{"formula": "a-InGaO (In:Ga = 1:1)", "case": "O atom (neighbours Ga at 1.87 Å (which has 4 O), In at 2.15 Å (6 O), In at 2.19 Å (6 O); 3.26 Å from the defect) at an O vacancy (charge +2; the missing O was bonded to 1 In and 2 Ga; nearest metals Ga at 1.8 Å, In at 2.3 Å, Ga at 2.7 Å, Ga at 2.8 Å and In at 3.2 Å), 1 eV broadening applied, energy calibrant: measured ZnO peak", "xc": "LAK with a full core hole on r²SCAN geometries", "remark": "not checked against measurements; a learned potential made the glass; includes a lasting rearrangement of the glass", "peak cross-section of the O K-edge absorption (1st of 3 peaks) [Mb]": 0.86, "peak cross-section of the O K-edge absorption (2nd of 3 peaks) [Mb]": 0.83, "peak cross-section of the O K-edge absorption (3rd of 3 peaks) [Mb]": 0.44}
{"formula": "InGaZnO₄ in the amorphous phase", "case": "O atom (of a hydroxyl; neighbours Ga at 1.89 Å (which has 4 O), Zn at 2.01 Å (5 O); H at 0.971 Å; 0.97 Å from the defect) at interstitial H (charge +1; as a hydroxyl; nearest metals Zn at 2.2 Å, Ga at 2.4 Å, In at 2.7 Å, Ga at 2.8 Å and In at 2.9 Å), 1 eV broadening applied, energy calibrant: measured ZnO peak", "xc": "r²SCAN with half a core hole", "remark": "not checked against measurements; a learned potential made the glass", "peak cross-section of the O K-edge absorption (1st of 3 peaks) [Mb]": 1.19, "peak cross-section of the O K-edge absorption (2nd of 3 peaks) [Mb]": 1.25, "peak cross-section of the O K-edge absorption (3rd of 3 peaks) [Mb]": 0.58}
{"formula": "amorphous In-Ga-Zn-O (In:Ga:Zn = 4:2:3)", "case": "O atom (neighbours Ga at 1.85 Å (which has 4 O), Zn at 2.09 Å (5 O), In at 2.11 Å (6 O), Ga at 2.32 Å (5 O)), sample 1, generated by quenching, no defect introduced, smeared by 1 eV, energy axis anchored to the peak position measured for ZnO", "xc": "r²SCAN with half a core hole", "remark": "not checked against measurements; a learned potential made the glass", "peak cross-section of the O K-edge absorption (1st of 3 peaks) [Mb]": 1.01, "peak cross-section of the O K-edge absorption (2nd of 3 peaks) [Mb]": 0.95, "peak cross-section of the O K-edge absorption (3rd of 3 peaks) [Mb]": 0.93}
{"formula": "amorphous In-Ga-Zn-O (In:Ga:Zn = 1:3:6)", "case": "O atom (neighbours Ga at 1.91 Å (which has 4 O), Zn at 1.93 Å (4 O), Zn at 2.01 Å (4 O), Zn at 2.11 Å (4 O)), sample 4, generated by quenching, no defect introduced, smeared by 1 eV, energy axis anchored to the peak position measured for ZnO", "xc": "r²SCAN with a full core hole", "remark": "not checked against measurements; a learned potential made the glass", "peak cross-section of the O K-edge absorption (1st of 2 peaks) [Mb]": 1.19, "peak cross-section of the O K-edge absorption (2nd of 2 peaks) [Mb]": 0.90}
{"formula": "amorphous In-Ga-Zn oxide (In:Ga:Zn = 3:1:1)", "case": "O atom (neighbours In at 2.14 Å (which has 6 O), In at 2.18 Å (5 O), In at 2.18 Å (6 O), In at 2.21 Å (5 O)), defect-free, quenched sample 1, 1 eV broadening, energy scale calibrated to ZnO's measured peak", "xc": "r²SCAN with half a core hole", "remark": "not checked against measurements; a learned potential made the glass", "peak cross-section of the O K-edge absorption (1st of 2 peaks) [Mb]": 1.11, "peak cross-section of the O K-edge absorption (2nd of 2 peaks) [Mb]": 0.88}
{"formula": "amorphous In-Ga-Zn-O (In:Ga:Zn = 5:1:3)", "case": "O atom (neighbours Ga at 1.95 Å (which has 4 O), In at 2.10 Å (6 O), In at 2.12 Å (6 O); 3.27 Å from the defect) at an O vacancy (charge 0; the missing O was bonded to 1 Ga and 2 Zn; nearest metals Ga at 1.6 Å, Zn at 1.7 Å, Zn at 1.7 Å, Zn at 3.0 Å and Zn at 3.2 Å), 1 eV broadening applied, energy calibrant: measured ZnO peak", "xc": "LAK with a full core hole on r²SCAN geometries", "remark": "not checked against measurements; a learned potential made the glass", "peak cross-section of the O K-edge absorption (1st of 3 peaks) [Mb]": 0.94, "peak cross-section of the O K-edge absorption (2nd of 3 peaks) [Mb]": 0.87, "peak cross-section of the O K-edge absorption (3rd of 3 peaks) [Mb]": 0.47}
{"formula": "amorphous In-Ga-Zn oxide (In:Ga:Zn = 1:3:2)", "case": "O atom (neighbours Ga at 1.96 Å (which has 5 O), Zn at 1.97 Å (4 O), Zn at 1.98 Å (5 O), Zn at 2.06 Å (4 O); 3.55 Å from the defect) at an O vacancy (charge 0; the missing O was bonded to 1 In, 1 Ga and 2 Zn; nearest metals Ga at 1.4 Å, Zn at 1.4 Å, In at 2.5 Å, Zn at 2.7 Å and Zn at 3.4 Å), 1 eV broadening, energy scale calibrated to ZnO's measured peak", "xc": "r²SCAN with a full core hole", "remark": "not checked against measurements; a learned potential made the glass", "peak cross-section of the O K-edge absorption (1st of 2 peaks) [Mb]": 1.02, "peak cross-section of the O K-edge absorption (2nd of 2 peaks) [Mb]": 0.81}
{"formula": "amorphous In-Ga-Zn oxide (In:Ga:Zn = 1:1:4)", "case": "O atom (neighbours Ga at 1.87 Å (which has 4 O), Zn at 2.04 Å (4 O), In at 2.18 Å (5 O), Zn at 2.23 Å (5 O)), defect-free, quenched sample 3, 1 eV broadening, energy scale calibrated to ZnO's measured peak", "xc": "LAK with a full core hole on r²SCAN geometries", "remark": "not checked against measurements; a learned potential made the glass", "peak cross-section of the O K-edge absorption (1st of 4 peaks) [Mb]": 1.00, "peak cross-section of the O K-edge absorption (2nd of 4 peaks) [Mb]": 1.08, "peak cross-section of the O K-edge absorption (3rd of 4 peaks) [Mb]": 0.40, "peak cross-section of the O K-edge absorption (4th of 4 peaks) [Mb]": 0.47}
{"formula": "amorphous In-Ga-Zn-O (In:Ga:Zn = 1:2:1)", "case": "O atom (of a hydroxyl; neighbours Zn at 1.94 Å (which has 4 O), Ga at 1.96 Å (5 O), Zn at 2.23 Å (5 O); H at 0.978 Å; 0.98 Å from the defect) at interstitial H (charge +1; as a hydroxyl; nearest metals Ga at 2.3 Å, Zn at 2.4 Å, Ga at 2.5 Å, Zn at 2.7 Å and Ga at 2.9 Å), 1 eV broadening applied, energy calibrant: measured ZnO peak", "xc": "r²SCAN with a full core hole", "remark": "not checked against measurements; a learned potential made the glass", "peak cross-section of the O K-edge absorption (1st of 3 peaks) [Mb]": 1.39, "peak cross-section of the O K-edge absorption (2nd of 3 peaks) [Mb]": 1.39, "peak cross-section of the O K-edge absorption (3rd of 3 peaks) [Mb]": 0.51}
{"formula": "amorphous In-Ga-Zn-O (In:Ga:Zn = 2:1:1)", "case": "O atom (neighbours Zn at 1.88 Å (which has 4 O), In at 2.15 Å (5 O), In at 2.19 Å (5 O)), sample 4, generated by quenching, no defect introduced, smeared by 1 eV, energy axis anchored to the peak position measured for ZnO", "xc": "r²SCAN with a full core hole", "remark": "not checked against measurements; a learned potential made the glass", "peak cross-section of the O K-edge absorption (1st of 3 peaks) [Mb]": 1.10, "peak cross-section of the O K-edge absorption (2nd of 3 peaks) [Mb]": 0.52, "peak cross-section of the O K-edge absorption (3rd of 3 peaks) [Mb]": 0.40}
{"formula": "In₂O₃ in the amorphous phase", "case": "mean spectrum of 8 random O atoms, sample 1, generated by quenching, no defect introduced, smeared by 1 eV, energy axis anchored to the peak position measured for ZnO", "xc": "r²SCAN with half a core hole", "remark": "not checked against measurements; a learned potential made the glass", "peak cross-section of the O K-edge absorption (1st of 2 peaks) [Mb]": 1.07, "peak cross-section of the O K-edge absorption (2nd of 2 peaks) [Mb]": 0.90}
{"formula": "Ga₂O₃ in the amorphous phase", "case": "O atom (neighbours Ga at 1.84 Å (which has 4 O), Ga at 1.89 Å (4 O), Ga at 2.01 Å (6 O)), sample 3, generated by quenching, no defect introduced, smeared by 1 eV, energy axis anchored to the peak position measured for ZnO", "xc": "LAK with a full core hole on r²SCAN geometries", "remark": "not checked against measurements; a learned potential made the glass", "peak cross-section of the O K-edge absorption (1st of 4 peaks) [Mb]": 1.06, "peak cross-section of the O K-edge absorption (2nd of 4 peaks) [Mb]": 0.93, "peak cross-section of the O K-edge absorption (3rd of 4 peaks) [Mb]": 0.85, "peak cross-section of the O K-edge absorption (4th of 4 peaks) [Mb]": 0.36}